First-principles data

Compound & Space group & Case & Theory & Remark & Result \\
\hline
ordered Ge$_{0.25}$Si$_{0.75}$ & P$\bar{4}$m2 & Gd incorporated on the Ge sublattice, ordered phase of the alloy & r²SCAN with HSE06 band edges & this method missed its lab check on levels & zero phonon line (electron capture at charge 0) 0.65 eV; relaxation energy (electron capture at charge 0) 0.11 eV; mean phonon energy (electron capture at charge 0) 26 meV; lower bound on the Huang Rhys factor (electron capture at charge 0) 4.1; classical barrier to nonradiative capture (electron capture at charge 0) 0.69 eV; emission width at 300 K (electron capture at charge 0) 0.18 eV \\
aluminium antimonide (AlSb) & - & substitutional Ge impurity at the Al site (Ge_Al) & DD-RSH-CAM & this method missed its lab check on levels & zero phonon line (hole capture at charge 0) 1.23 eV; relaxation energy (hole capture at charge 0) 0.15 eV; mean phonon energy (hole capture at charge 0) 29 meV; lower bound on the Huang Rhys factor (hole capture at charge 0) 5.2; classical barrier to nonradiative capture (hole capture at charge 0) 1.92 eV; emission peak if radiative (hole capture at charge 0) 1.08 eV \\
magnesium monoxide (MgO) & - & substitutional vanadium impurity at the Mg site & DD-RSH-CAM & this method missed its lab check on levels & zero phonon line (hole capture at charge 0) 4.93 eV; relaxation energy (hole capture at charge 0) 1.38 eV; mean phonon energy (hole capture at charge 0) 78 meV; lower bound on the Huang Rhys factor (hole capture at charge 0) 17.6; classical barrier to nonradiative capture (hole capture at charge 0) 2.29 eV; emission peak if radiative (hole capture at charge 0) 3.55 eV \\
bixbyite diindium trioxide & Ia-3, #206 & substitutional Mn impurity at the In site (Mn_In), on the 24d site with 6 O neighbours at a mean 2.19 Å & HSE06 & a lower state may be missing; this method missed its lab check on levels & zero phonon line (hole capture at charge 0) 1.52 eV; relaxation energy (hole capture at charge 0) 1.06 eV; mean phonon energy (hole capture at charge 0) 45 meV; lower bound on the Huang Rhys factor (hole capture at charge 0) 23.5; classical barrier to nonradiative capture (hole capture at charge 0) 0.05 eV \\
rutile tin(IV) oxide & - & W at an interstitial site (W_i) & r²SCAN with HSE06 band edges & a lower state may be missing; an unsure finite-size correction; the guest may have taken a host atom's site & zero phonon line (electron capture at charge +6) 1.72 eV; relaxation energy (electron capture at charge +6) 0.71 eV; mean phonon energy (electron capture at charge +6) 62 meV; lower bound on the Huang Rhys factor (electron capture at charge +6) 11.4; classical barrier to nonradiative capture (electron capture at charge +6) 0.36 eV; emission width at 300 K (electron capture at charge +6) 0.54 eV \\
rhombohedral IGZO (ZnInGaO4) & R3m, #160 & substitutional Mn impurity at the Zn site (Mn_Zn) & DD-RSH-CAM & this method missed its lab check on levels & zero phonon line (hole capture at charge 0) 2.70 eV; relaxation energy (hole capture at charge 0) 1.59 eV; mean phonon energy (hole capture at charge 0) 55 meV; lower bound on the Huang Rhys factor (hole capture at charge 0) 28.7; classical barrier to nonradiative capture (hole capture at charge 0) 0.19 eV; emission peak if radiative (hole capture at charge 0) 1.11 eV \\
molybdenite (moly disulfide) & P6_3/mmc, #194 & Fe at an interstitial site (Fe_i) & r²SCAN+rVV10 with HSE06 band edges & a lower state may be missing & zero phonon line (hole capture at charge 0) 0.85 eV; relaxation energy (hole capture at charge 0) 0.16 eV; mean phonon energy (hole capture at charge 0) 42 meV; lower bound on the Huang Rhys factor (hole capture at charge 0) 3.9; classical barrier to nonradiative capture (hole capture at charge 0) 0.72 eV; emission width at 300 K (hole capture at charge 0) 0.24 eV \\
cubic ordered InAs0.25P0.75 & P-43m, #215 & substitutional Ge impurity at the P site (Ge_P), an ordered alloy & DD-RSH-CAM & not converged with the cell's size; this method missed its lab check on levels & zero phonon line (electron capture at charge 0) 0.94 eV; relaxation energy (electron capture at charge 0) 0.24 eV; mean phonon energy (electron capture at charge 0) 22 meV; lower bound on the Huang Rhys factor (electron capture at charge 0) 11.3; classical barrier to nonradiative capture (electron capture at charge 0) 0.50 eV; emission peak if radiative (electron capture at charge 0) 0.70 eV \\
4H-carborundum & - & Ti at an interstitial site (Ti_i) & DD-RSH-CAM & a lower state may be missing; this method missed its lab check on levels & zero phonon line (hole capture at charge +1) 2.08 eV; relaxation energy (hole capture at charge +1) 0.32 eV; mean phonon energy (hole capture at charge +1) 92 meV; lower bound on the Huang Rhys factor (hole capture at charge +1) 3.5; classical barrier to nonradiative capture (hole capture at charge +1) 2.37 eV; emission peak if radiative (hole capture at charge +1) 1.75 eV \\
ferroelectric lithium metaniobate & - & substitutional Cr impurity at the Nb site (Cr_Nb) & DD-RSH-CAM & a charge may not be stable; this method missed its lab check on levels & zero phonon line (electron capture at charge -1) 4.12 eV; relaxation energy (electron capture at charge -1) 1.66 eV; mean phonon energy (electron capture at charge -1) 90 meV; lower bound on the Huang Rhys factor (electron capture at charge -1) 18.4; classical barrier to nonradiative capture (electron capture at charge -1) 0.92 eV; emission peak if radiative (electron capture at charge -1) 2.46 eV \\
α-tellurium(IV) oxide & - & substitutional Ge impurity at the Te site (Ge_Te) & r²SCAN with HSE06 band edges & - & zero phonon line (hole capture at charge -2) 2.45 eV; relaxation energy (hole capture at charge -2) 1.10 eV; mean phonon energy (hole capture at charge -2) 53 meV; lower bound on the Huang Rhys factor (hole capture at charge -2) 20.9; classical barrier to nonradiative capture (hole capture at charge -2) 0.41 eV; emission width at 300 K (hole capture at charge -2) 0.65 eV \\
2H-tungsten(IV) selenide & - & substitutional Ca impurity at the W site (Ca_W) & HSE06 & - & zero phonon line (hole capture at charge -2) 1.09 eV; relaxation energy (hole capture at charge -2) 0.03 eV; emission peak if radiative (hole capture at charge -2) 1.07 eV; emission width at 300 K (hole capture at charge -2) 0.09 eV \\
h-BN & P63/mmc & Zn on B's site & DD-RSH-CAM & this method missed its lab check on levels & zero phonon line (electron capture at charge 0) 4.15 eV; relaxation energy (electron capture at charge 0) 0.70 eV; mean phonon energy (electron capture at charge 0) 130 meV; lower bound on the Huang Rhys factor (electron capture at charge 0) 5.4; classical barrier to nonradiative capture (electron capture at charge 0) 4.23 eV; emission peak if radiative (electron capture at charge 0) 3.45 eV \\
tetragonal zirconium(IV) oxide & - & substitutional Ce impurity at the Zr site (Ce_Zr) & DD-RSH-CAM & not checked against measurements & zero phonon line (hole capture at charge -1) 4.34 eV; relaxation energy (hole capture at charge -1) 1.16 eV; mean phonon energy (hole capture at charge -1) 72 meV; lower bound on the Huang Rhys factor (hole capture at charge -1) 16.0; classical barrier to nonradiative capture (hole capture at charge -1) 2.19 eV; emission peak if radiative (hole capture at charge -1) 3.18 eV \\
YAG (Y3Al5O12) & Ia-3d & Mg on Y's site & r²SCAN with HSE06 band edges + a polaron self-interaction correction & a charge may not be stable; this method missed its lab check on levels & zero phonon line (electron capture at charge 0) 4.63 eV; relaxation energy (electron capture at charge 0) 1.36 eV; mean phonon energy (electron capture at charge 0) 65 meV; lower bound on the Huang Rhys factor (electron capture at charge 0) 20.9; classical barrier to nonradiative capture (electron capture at charge 0) 1.96 eV; emission width at 300 K (electron capture at charge 0) 0.76 eV \\
monoclinic ordered Sc0.125Al0.875N & Cm, #8 & As at an interstitial site (As_i), an ordered alloy & HSE06 & a lower state may be missing; this method missed its lab check on levels & zero phonon line (electron capture at charge +1) 3.15 eV; relaxation energy (electron capture at charge +1) 0.71 eV; mean phonon energy (electron capture at charge +1) 83 meV; lower bound on the Huang Rhys factor (electron capture at charge +1) 8.5; classical barrier to nonradiative capture (electron capture at charge +1) 2.11 eV; emission peak if radiative (electron capture at charge +1) 2.45 eV \\
zinc-blende CdS & F-43m & C on S's site & DD-RSH-CAM & - & zero phonon line (hole capture at charge -1) 1.68 eV; relaxation energy (hole capture at charge -1) 0.54 eV; mean phonon energy (hole capture at charge -1) 25 meV; lower bound on the Huang Rhys factor (hole capture at charge -1) 21.1; classical barrier to nonradiative capture (hole capture at charge -1) 0.61 eV; emission peak if radiative (hole capture at charge -1) 1.14 eV \\
aluminium arsenide (AlAs) & - & C at an interstitial site (C_i) & DD-RSH-CAM & a lower state may be missing; this method missed its lab check on levels & zero phonon line (hole capture at charge -1) 1.49 eV; relaxation energy (hole capture at charge -1) 0.53 eV; mean phonon energy (hole capture at charge -1) 35 meV; classical barrier to nonradiative capture (hole capture at charge -1) 0.44 eV; emission peak if radiative (hole capture at charge -1) 0.97 eV; emission width at 300 K (hole capture at charge -1) 0.42 eV \\
rutile titanium(IV) oxide & - & substitutional Sb impurity at the Ti site (Sb_Ti) & r²SCAN with HSE06 band edges + a polaron self-interaction correction & this method missed its lab check on levels & zero phonon line (hole capture at charge 0) 3.17 eV; relaxation energy (hole capture at charge 0) 0.66 eV; mean phonon energy (hole capture at charge 0) 82 meV; lower bound on the Huang Rhys factor (hole capture at charge 0) 8.1; classical barrier to nonradiative capture (hole capture at charge 0) 2.40 eV; emission width at 300 K (hole capture at charge 0) 0.57 eV \\
tetragonal barium metatitanate & P4mm, #99 & Cu at an interstitial site (Cu_i) & r²SCAN with HSE06 band edges & the perfect host is probably unstable at 0 K; a lower state may be missing & zero phonon line (electron capture at charge +3) 2.05 eV; relaxation energy (electron capture at charge +3) 0.97 eV; mean phonon energy (electron capture at charge +3) 76 meV; lower bound on the Huang Rhys factor (electron capture at charge +3) 12.8; classical barrier to nonradiative capture (electron capture at charge +3) 0.30 eV; emission width at 300 K (electron capture at charge +3) 0.67 eV \\
monoclinic Al7BN8 & Cm, #8 & substitutional Ti impurity at the Al site (Ti_Al), an ordered alloy, on the 4b site with 4 N neighbours at a mean 1.90 Å & r²SCAN with HSE06 band edges & this method missed its lab check on levels & zero phonon line (hole capture at charge 0) 3.40 eV; relaxation energy (hole capture at charge 0) 0.81 eV; mean phonon energy (hole capture at charge 0) 88 meV; lower bound on the Huang Rhys factor (hole capture at charge 0) 9.2; classical barrier to nonradiative capture (hole capture at charge 0) 2.07 eV; emission width at 300 K (hole capture at charge 0) 0.65 eV \\
ZnTe & F-43m & interstitial Ti & r²SCAN+rVV10 with HSE06 band edges & a lower state may be missing & zero phonon line (electron capture at charge +2) 1.58 eV; relaxation energy (electron capture at charge +2) 0.13 eV; mean phonon energy (electron capture at charge +2) 21 meV; lower bound on the Huang Rhys factor (electron capture at charge +2) 6.1; classical barrier to nonradiative capture (electron capture at charge +2) 4.17 eV; emission width at 300 K (electron capture at charge +2) 0.20 eV \\
monoclinic ordered In0.125Al0.875N & Cm, #8 & substitutional Zr impurity at the In site (Zr_In), an ordered alloy & r²SCAN with HSE06 band edges + a polaron self-interaction correction & this method missed its lab check on levels & zero phonon line (hole capture at charge 0) 4.18 eV; relaxation energy (hole capture at charge 0) 0.68 eV; mean phonon energy (hole capture at charge 0) 84 meV; lower bound on the Huang Rhys factor (hole capture at charge 0) 8.1; classical barrier to nonradiative capture (hole capture at charge 0) 4.47 eV; emission width at 300 K (hole capture at charge 0) 0.59 eV \\
HfSiO4 & I41/amd & La on Si's site & r²SCAN with HSE06 band edges + a polaron self-interaction correction & a charge may not be stable; this method missed its lab check on levels & zero phonon line (electron capture at charge 0) 4.70 eV; relaxation energy (electron capture at charge 0) 1.40 eV; mean phonon energy (electron capture at charge 0) 85 meV; lower bound on the Huang Rhys factor (electron capture at charge 0) 16.4; classical barrier to nonradiative capture (electron capture at charge 0) 1.94 eV; emission width at 300 K (electron capture at charge 0) 0.84 eV \\
CuAu-ordered Ga0.5Al0.5As & P-4m2, #115 & substitutional Au impurity at the Al site (Au_Al), an ordered alloy & DD-RSH-CAM & - & zero phonon line (hole capture at charge -2) 1.03 eV; relaxation energy (hole capture at charge -2) 0.13 eV; mean phonon energy (hole capture at charge -2) 31 meV; lower bound on the Huang Rhys factor (hole capture at charge -2) 4.0; classical barrier to nonradiative capture (hole capture at charge -2) 1.59 eV; emission peak if radiative (hole capture at charge -2) 0.90 eV \\
gallium monoarsenide (GaAs) & - & C at an interstitial site (C_i) & r²SCAN with HSE06 band edges & a lower state may be missing & zero phonon line (electron capture at charge +1) 0.92 eV; relaxation energy (electron capture at charge +1) 0.76 eV \\
zinc monoxide (ZnO) & - & substitutional Cr impurity at the Zn site (Cr_Zn) & r²SCAN with HSE06 band edges & this method missed its lab check on levels & zero phonon line (hole capture at charge +1) 1.78 eV; relaxation energy (hole capture at charge +1) 0.96 eV; mean phonon energy (hole capture at charge +1) 64 meV; lower bound on the Huang Rhys factor (hole capture at charge +1) 15.0; classical barrier to nonradiative capture (hole capture at charge +1) 0.17 eV; emission width at 300 K (hole capture at charge +1) 0.64 eV \\
monoclinic ordered Ga0.125Al0.875N & Cm, #8 & substitutional Ni impurity at the Al site (Ni_Al), an ordered alloy, on the 2a site with 4 N neighbours at a mean 1.90 Å & HSE06 & this method missed its lab check on levels & zero phonon line (electron capture at charge 0) 3.14 eV; relaxation energy (electron capture at charge 0) 0.66 eV; mean phonon energy (electron capture at charge 0) 87 meV; lower bound on the Huang Rhys factor (electron capture at charge 0) 7.5; classical barrier to nonradiative capture (electron capture at charge 0) 2.35 eV; emission peak if radiative (electron capture at charge 0) 2.48 eV \\
orthorhombic hafnium(IV) oxide (HfO2) & Pca2_1, #29 & substitutional Au impurity at the Hf site (Au_Hf) & DD-RSH-CAM & - & zero phonon line (electron capture at charge -1) 3.66 eV; relaxation energy (electron capture at charge -1) 1.53 eV; mean phonon energy (electron capture at charge -1) 76 meV; lower bound on the Huang Rhys factor (electron capture at charge -1) 20.2; classical barrier to nonradiative capture (electron capture at charge -1) 0.74 eV; emission peak if radiative (electron capture at charge -1) 2.13 eV \\
2H-molybdenum(IV) selenide & - & substitutional F impurity at the Se site (F_Se) & DD-RSH-CAM & this method missed its lab check on levels & zero phonon line (electron capture at charge +1) 0.83 eV; relaxation energy (electron capture at charge +1) 0.34 eV; mean phonon energy (electron capture at charge +1) 14 meV; lower bound on the Huang Rhys factor (electron capture at charge +1) 24.8; classical barrier to nonradiative capture (electron capture at charge +1) 0.18 eV; emission peak if radiative (electron capture at charge +1) 0.50 eV \\
gallium mononitride (GaN) & - & B at an interstitial site (B_i) & r²SCAN with HSE06 band edges & a lower state may be missing; a charge may not be stable & zero phonon line (hole capture at charge 0) 2.87 eV; relaxation energy (hole capture at charge 0) 1.18 eV; mean phonon energy (hole capture at charge 0) 73 meV; lower bound on the Huang Rhys factor (hole capture at charge 0) 16.1; classical barrier to nonradiative capture (hole capture at charge 0) 0.60 eV; emission width at 300 K (hole capture at charge 0) 0.73 eV \\
cubic carbon (C) & Fd-3m, #227 & substitutional H (H_C) & r²SCAN with HSE06 band edges & this method missed its lab check on levels & zero phonon line (electron capture at charge 0) 2.77 eV; relaxation energy (electron capture at charge 0) 0.14 eV; mean phonon energy (electron capture at charge 0) 122 meV; lower bound on the Huang Rhys factor (electron capture at charge 0) 1.2; classical barrier to nonradiative capture (electron capture at charge 0) 12.14 eV; emission width at 300 K (electron capture at charge 0) 0.31 eV \\